DFT results

compound  space group  system  theory  remark  result  lab value
Ti2W2CN3  Pmm2  -  r2SCAN+SOC  -  V/N 10 Å^3/atom  -
PtPd₂  P3̄m1  -  PBEsol  -  density of states N(E) averaged over approximately EF ± 0.2 eV 1.944 states/eV per atom; mean magnitude of the group velocity on the Fermi surface 3.065 10⁵ m/s  -
Zn2Cd2SSe2Te  Amm2  -  PBEsol  -  hole conductivity effective mass (directional harmonic mean) 0.150 m_e; polycrystalline shear modulus in the Voigt-Reuss-Hill approximation 20.24 GPa; Young's modulus E in the Hill approximation 54.14 GPa; highest Γ-point phonon frequency of the simulation cell 253.6 cm-1; Cd₄SSe₂Te–Zn₄SSe₂Te mixing energy (Amm2 endmembers as reference) 14.14 meV per atom; ν_VRH 0.338  -
CaAgSbO₄  I4̄  -  B1WC  -  computed Eg (direct) 2.636 eV  -
AgCu  P63/mmc  on the lattice of SnCu  r²SCAN  -  mean NN distance 2.602 angstrom; Ag-site bond length averaged over the 6 nearest neighbours 2.698 angstrom  -
beta-ZrSi  Cmcm  (010)-plane biaxial strain: +3%, cell clamped out of plane  WC  doubtful  mean magnitude of the group velocity on the Fermi surface 3.974 10⁵ m/s  -
LaAlSn  P6̄m2  -  MACE-MPA-0 (machine-learned potential)  -  frequency of the lowest Γ-point optical mode (negative values denote imaginary frequencies) -69.05 cm-1  -
Mo₂Co₃Ag  P6̄m2  -  r2SCAN-L  -  magnetic moment per atom 0.5 μ_B/atom  -
GdAsO₄  I4₁/amd  +2.25% [110]/[001] shear strain  HSE06  -  frequency of the lowest Γ-point optical mode (negative values denote imaginary frequencies) 99.72 cm-1  -
MgZrN₂  R3̄m  -  HSE06+BSE  -  n_BSE(589 nm) 3.139  -
Cs₆OTe₂  Fm3̄m  -  TASK  -  computed Eg (direct) 4.122 eV  -
AsSe  C2/m  in the AuSe lattice  HSE06  -  computed band gap 0.0 eV  unstrained AsSe (amorphous): optical gap 2.0 eV (approximate)
B₂NP  P4̄m2  -  PBEsol  doubtful: the gap is so narrow that the bands may be inverted  conduction-band effective mass 0.23 m_e  -
ordered W₀.₂₅Mo₀.₇₅N  Cmm2  -  PET-OMat-S (machine-learned potential)  -  heat of formation -0.4 eV atom⁻¹  -
Mo₃TeS₈  R3̄m  -  rev-vdW-DF2  doubtful: it includes the strain energy of another functional's geometry  TeS₂–MoS₂ mixing energy (R3̄m endmembers as reference) 178.3 meV per atom  -
Zr4PdAg  Cmmm  -  SevenNet-l3i5 (machine-learned potential)  -  polycrystalline shear modulus in the Voigt-Reuss-Hill approximation 24.19 GPa; Young's modulus E in the Hill approximation 67.19 GPa; ν_VRH 0.389; longitudinal acoustic velocity (polycrystalline average) 4.184 km/s; transverse acoustic velocity vT in polycrystalline form 1.784 km/s; ΘD (elastic) 217.3 K  -